DFT results

InAlP2 (Cm, No. 8) | r²SCAN | formation energy -0.5 eV/atom
Ti4MnAu3 (P4/mmm, No. 123) | r2SCAN+rVV10 | density of states within about 0.4 eV of the Fermi level 0.703 states/eV per atom | spin polarisation near the Fermi level 9.20 % | largest spin moment on one atom 0.811 μB
Y4PtAu3 (Pmm2, No. 25), Zn substitutional on Au (site 1 of 3), site fraction 1/12 | r²SCAN | lattice constant a 3.764 Å | lattice constant b 4.607 Å | lattice constant c 10.78 Å | mean distance from the doped site to its 9 nearest neighbours 2.976 Å | change in volume per atom -0.127 %
Mg2ZnS2Se (Cmc2_1, No. 36), (100)-oriented surface, thickness t = 11.9 Å | HISS | calculated smallest direct gap 4.307 eV
Ti2Si3 (P6_3/mmc, No. 194), neutral Si monovacancy (7-fold site), supercell size: 40 atoms | PBEsol | density of states within about 0.4 eV of the Fermi level 0.627 states/eV per atom
MgGa (P-6m2, No. 187), (11-20)-oriented surface, thickness t = 7.9 Å | r2SCAN+SOC | density of states within about 0.2 eV of the Fermi level 0.372 states/eV per atom
MgCu2O3 (Pmmn), Bi substituting for Cu, 12.5% Bi | r²SCAN | density of states within about 0.4 eV of the Fermi level 0.370 states/eV per atom
Mg4YCu2 (R-3m, No. 166), neutral Y monovacancy, supercell size: 28 atoms | r²SCAN | density of states within about 0.4 eV of the Fermi level 0.437 states/eV per atom
ScGeO (P4/nmm, No. 129), (100)-oriented surface, thickness t = 5.5 Å | WC (remark: doubtful: it includes the strain energy of another functional's geometry) | surface energy 1.2 J/m2
SrCaPdGa (Amm2, No. 38) | PBEsol | bulk modulus 35 GPa
Co2Ge3O8 (C2/m, No. 12), (100)-oriented surface, thickness t = 4.8 Å | HSE06 | mean distance to the nearest neighbour 1.875 Å | distance between the film's outermost nuclei 3.214 Å | shortest distance between two atoms 1.868 Å
TiMo2Al2 (P4/mbm, No. 127), neutral Ti monovacancy, supercell size: 30 atoms | r²SCAN | density of states within about 0.4 eV of the Fermi level 0.449 states/eV per atom
PtAg3 (C2/m) | PBEsol | lowest optical phonon at the zone centre (negative if imaginary) 81.08 cm⁻¹
ScPd4Au3 (I4/mmm, No. 139) | PBEsol | density of states within about 0.2 eV of the Fermi level 0.278 states/eV per atom | shear modulus (Hill average) 56.06 GPa | Young's modulus (Hill average) 152.0 GPa | elastic constant C11 232.2 GPa | elastic constant C12 128.3 GPa | elastic constant C13 161.6 GPa
lanthanum diantimonide (P2_1/c, No. 14), (010)-oriented surface, thickness t = 7.3 Å | MACE-MPA-0 (machine-learned potential) | surface energy 0.5 J/m2
Nb2Ir2In (P4/mbm) | HSE06 (remark: doubtful: it includes the strain energy of another functional's geometry) | formation energy -0.5 eV/atom